Simulation summary

Formula; Symmetry; Case; Method; Remark; Result
α-quartz SiO2; P3221; C on Si's site next to a vacancy of O, net spin 0 μB at charge +2 and 1 μB at charge +1, in a metastable form at charge +2; DD-r2SCAN; "one charge is never the lowest (negative U); such values missed their lab check"; "lattice relaxation energy in charge state +2, starting from the relaxed structure of charge state +1 2.45 eV; lattice relaxation energy in charge state +1, starting from the relaxed structure of charge state +2 3.02 eV"
IGZO; P2/m; O_{i}-Al_{Ga} associate, with its cations ordered, net spin 0 μB at charge +2 and 1 μB at charge +1; DD-r2SCAN; "from an extrapolated curve; such values missed their lab check"; "lattice relaxation energy in charge state +2, starting from the relaxed structure of charge state +1 2.65 eV; lattice relaxation energy in charge state +1, starting from the relaxed structure of charge state +2 4.71 eV"
monoclinic gallium(III) oxide; -; Vac_{O}-C_{O} associate, on the O site with 4 Ga neighbours at a mean 2.01 Å and the O site with 3 Ga neighbours at a mean 1.87 Å, net spin 1 μB at charge +3 and 0 μB at charge +2; HISS; "one charge is never the lowest (negative U); the pair isn't bound at some charges; such values missed their lab check"; "lattice relaxation energy in charge state +3, starting from the relaxed structure of charge state +2 1.31 eV; SHR in charge state +3, from the geometry of charge state +2 32; effective mode energy in charge state +3, one-dimensional +3/+2 configuration coordinate 35 meV; lattice relaxation energy in charge state +2, starting from the relaxed structure of charge state +3 1.41 eV; SHR in charge state +2, from the geometry of charge state +3 32; effective mode energy in charge state +2, one-dimensional +3/+2 configuration coordinate 40 meV"
silicon; -; O_{i}-S_{Si} associate, net spin 0 μB at charge +2 and 1 μB at charge +1; r2SCAN; such values missed their lab check; "lattice relaxation energy in charge state +2, starting from the relaxed structure of charge state +1 0.19 eV; SHR in charge state +2, from the geometry of charge state +1 8.7; effective mode energy in charge state +2, one-dimensional +2/+1 configuration coordinate 22 meV; lattice relaxation energy in charge state +1, starting from the relaxed structure of charge state +2 0.10 eV; SHR in charge state +1, from the geometry of charge state +2 5.4; effective mode energy in charge state +1, one-dimensional +2/+1 configuration coordinate 18 meV"
beta-Si3N4; P63/m; interstitial Ta, net spin 3 μB at charge +2 and 2 μB at charge +1; HSE06; such values missed their lab check; "lattice relaxation energy in charge state +2, starting from the relaxed structure of charge state +1 0.64 eV; SHR in charge state +2, from the geometry of charge state +1 8.7; effective mode energy in charge state +2, one-dimensional +2/+1 configuration coordinate 62 meV; lattice relaxation energy in charge state +1, starting from the relaxed structure of charge state +2 0.58 eV; SHR in charge state +1, from the geometry of charge state +2 8.1; effective mode energy in charge state +1, one-dimensional +2/+1 configuration coordinate 58 meV"
diamond-cubic Ge; Fd-3m; As on Ge's site next to P on Ge's site, net spin 1 μB at charge +1 and 0 μB at charge 0, in a metastable form at charge 0; HSE06; "the pair isn't bound at some charges; such values missed their lab check"; "lattice relaxation energy in charge state +1, starting from the relaxed structure of charge state 0 0.17 eV; SHR in charge state +1, from the geometry of charge state 0 11; effective mode energy in charge state +1, one-dimensional +1/0 configuration coordinate 16 meV; lattice relaxation energy in charge state 0, starting from the relaxed structure of charge state +1 0.14 eV; SHR in charge state 0, from the geometry of charge state +1 10; effective mode energy in charge state 0, one-dimensional +1/0 configuration coordinate 14 meV"
gallium arsenide; -; Vac_{As}-S_{As} associate, net spin 0 μB at charge 0 and 1 μB at charge -1; r2SCAN; "the same atoms are lower as another defect; it has rearranged away from the named sites; such values missed their lab check"; lattice relaxation energy in charge state -1, starting from the relaxed structure of charge state 0 0.78 eV
monoclinic HfO2; P21/c; Ca on Hf's site next to a vacancy of O, on the O site with 3 Hf neighbours at a mean 2.08 Å, net spin 0 μB at charge 0 and 1 μB at charge -1, in a metastable form at charge -1; HISS; such values missed their lab check; "lattice relaxation energy in charge state 0, starting from the relaxed structure of charge state -1 1.43 eV; SHR in charge state 0, from the geometry of charge state -1 45; effective mode energy in charge state 0, one-dimensional 0/-1 configuration coordinate 28 meV; lattice relaxation energy in charge state -1, starting from the relaxed structure of charge state 0 1.45 eV; SHR in charge state -1, from the geometry of charge state 0 43; effective mode energy in charge state -1, one-dimensional 0/-1 configuration coordinate 29 meV"
monoclinic ZrO2; P21/c; N on O's site, on the O site with 3 Zr neighbours at a mean 2.09 Å, net spin 0 μB at charge +1 and 1 μB at charge 0; r2SCAN; "one charge is never the lowest (negative U); a lower electronic state was found; such values missed their lab check"; lattice relaxation energy in charge state +1, starting from the relaxed structure of charge state 0 1.72 eV
α-aluminum oxide; R-3c; As_{Al}, net spin 1 μB at charge -3 and 0 μB at charge -4, in a metastable form at charge -4; HISS; "one charge is never the lowest (negative U); an unsure charge correction; such values missed their lab check"; "lattice relaxation energy in charge state -3, starting from the relaxed structure of charge state -4 1.88 eV; SHR in charge state -3, from the geometry of charge state -4 45; effective mode energy in charge state -3, one-dimensional -3/-4 configuration coordinate 36 meV; lattice relaxation energy in charge state -4, starting from the relaxed structure of charge state -3 1.99 eV; SHR in charge state -4, from the geometry of charge state -3 43; effective mode energy in charge state -4, one-dimensional -3/-4 configuration coordinate 41 meV"
HZO; Pc; Vac_{Hf}, net spin 0 μB at charge -2 and 1 μB at charge -3, in a metastable form at charge -3; HSE06; "a lower electronic state was found; one charge is never the lowest (negative U); such values missed their lab check"; lattice relaxation energy in charge state -2, starting from the relaxed structure of charge state -3 2.85 eV
boron nitride; F-43m; B_{i}, net spin 0 μB at charge +3 and 1 μB at charge +2; HISS; "one charge is never the lowest (negative U); such values missed their lab check"; lattice relaxation energy in charge state +3, starting from the relaxed structure of charge state +2 2.33 eV
zinc oxide; -; Sb_{Zn}, net spin 1 μB at charge +2 and 0 μB at charge +1; HSE06; "one charge is never the lowest (negative U); such values missed their lab check"; "lattice relaxation energy in charge state +2, starting from the relaxed structure of charge state +1 0.90 eV; SHR in charge state +2, from the geometry of charge state +1 48; effective mode energy in charge state +2, one-dimensional +2/+1 configuration coordinate 15 meV; lattice relaxation energy in charge state +1, starting from the relaxed structure of charge state +2 0.76 eV; SHR in charge state +1, from the geometry of charge state +2 30; effective mode energy in charge state +1, one-dimensional +2/+1 configuration coordinate 21 meV"
hexagonal lanthana; P-3m1; C_{O}, net spin 1 μB at charge +1 and 2 μB at charge 0, in a metastable form at charge 0; HISS; "one charge is never the lowest (negative U); from an extrapolated curve; such values missed their lab check"; "lattice relaxation energy in charge state 0, starting from the relaxed structure of charge state +1 1.20 eV; SHR in charge state 0, from the geometry of charge state +1 48"
Cu2O; Pn-3m; Mg on Cu's site, net spin 1 μB at charge 0 and 0 μB at charge -1, in a metastable form at charge 0; HISS; such values missed their lab check; "lattice relaxation energy in charge state 0, starting from the relaxed structure of charge state -1 0.25 eV; SHR in charge state 0, from the geometry of charge state -1 18; effective mode energy in charge state 0, one-dimensional 0/-1 configuration coordinate 13 meV; lattice relaxation energy in charge state -1, starting from the relaxed structure of charge state 0 0.27 eV; SHR in charge state -1, from the geometry of charge state 0 16; effective mode energy in charge state -1, one-dimensional 0/-1 configuration coordinate 15 meV"
aluminum nitride; -; Vac_{Al}-Sc_{Al} associate, net spin 1 μB at charge -2 and 0 μB at charge -3, in a metastable form at charge -2; DD-r2SCAN; such values missed their lab check; "lattice relaxation energy in charge state -2, starting from the relaxed structure of charge state -3 0.85 eV; SHR in charge state -2, from the geometry of charge state -3 16; effective mode energy in charge state -2, one-dimensional -2/-3 configuration coordinate 47 meV; lattice relaxation energy in charge state -3, starting from the relaxed structure of charge state -2 0.90 eV; SHR in charge state -3, from the geometry of charge state -2 16; effective mode energy in charge state -3, one-dimensional -2/-3 configuration coordinate 49 meV"